Simulation summary

## amorphous SiO2 with 4.1 OH per nm², reaction C2H2N3* + H2O → triazole + OH* at a full inhibitor layer of 1,2,4-triazole (bound by triazole + OH* → C2H2N3* + H2O; 3.4 per nm²), 1.45 nm² cell
ωB97M-V//r2SCAN+rVV10 results
remark: r2SCAN+rVV10 missed its lab check on layers' densities and losses; one patch of a glass that a learned potential made; the slab has a lower form
activation energy Ea referenced to the adsorbed state: 0.39 eV
transition-state energy relative to the separated reactants: -0.19 eV
E(adsorbed products) − E(separated reactants): -0.98 eV
ΔE_rxn (separated reactants → separated products): -0.27 eV
desorption energy of the gaseous by-product: 0.71 eV

## an isolated pair of neutral Be and Ar atoms, lowest electronic state found, head-on collision, by centre-of-mass energy
scalar-relativistic MP2 results
remark: not checked against measurements
distance of closest approach at 1000 eV: 0.2717 Å
distance of closest approach at 3000 eV: 0.1473 Å

## amorphous InGaZnO4, Zn atom (bonded to 5 O; 3.44 Å from the defect) at an O vacancy (charge 0; the missing O was bonded to 2 In and 1 Zn; nearest metals In at 1.8 Å, In at 1.8 Å, Zn at 2.9 Å, Zn at 3.4 Å and Ga at 3.6 Å)
r2SCAN results
remark: not checked against measurements; a learned potential made the glass; with the core hole its sign may differ
initial-state contribution to the Zn 1s binding energy shift from the average over Zn atoms in the defect-free film: -0.68 eV
initial-state contribution to the Zn 1s binding energy shift, referenced to the same atom with no defect present: 0.49 eV

## aluminum antimonide (AlSb), Sb-site N (N_Sb)
r2SCAN+rVV10 results
QTAIM charge of the N atom with the defect in the 0 charge state: -2.44 e
QTAIM charge of the N atom with the defect in the -1 charge state: -2.52 e
QTAIM charge of the N atom with the defect in the -2 charge state: -2.59 e

## H-covered GaN(0001), with one Si atom in the nearest like top site that isn't bonded to the site, reaction H* + H* → H2(g) (recombinative desorption) at two neighbouring top atoms (Ga-H and Ga-H), H-covered to 0.75 monolayer, 1.05 nm² periodic surface cell
transition-state theory on RPBE//r2SCAN+rVV10 results
remark: r2SCAN+rVV10 missed its lab check on barriers; the products lie above the transition state
log10 k (k in s⁻¹) at 700 °C: 4.1
log10 k (k in s⁻¹) at 900 °C: 5.8
log10 k (k in s⁻¹) at 1100 °C: 6.9

## Be-doped antipolar orthorhombic Pbca HfO2 with 3.12% Be on the cation sites and 1.56% charge-compensating O vacancies on the O sites, unstressed, disorder represented by a single Hf31BeO63 quasirandom cell
HSE06 on r2SCAN+rVV10 geometries results
remark: not checked against measurements
ΔE vs. Pca2_1: -4.3 meV per formula unit

## gaseous FeBr2(CO), name: dibromo(carbonyl)iron
binary-encounter-Bethe (BEB) theory on Hartree-Fock orbitals with an ωB97M-V threshold results
remark: not checked against measurements; its ionization threshold is unsure; Hartree-Fock's electronic state may differ from DFT's
total electron-impact ionization cross section at 70 eV: 13.4 Å²
total electron-impact ionization cross section at 100 eV: 12.9 Å²
total electron-impact ionization cross section at 200 eV: 10.2 Å²
total electron-impact ionization cross section at 500 eV: 6.13 Å²
total electron-impact ionization cross section at 1000 eV: 3.77 Å²

## yttrium monosilicide (YSi) (space group Cmcm, #63), missing Si atom (v_Si)
r2SCAN + dilute-defect thermodynamics results
remark: not checked against measurements; it's magnetic in only some functionals
effective E_f of the defect in stoichiometric material at low T: 2.08 eV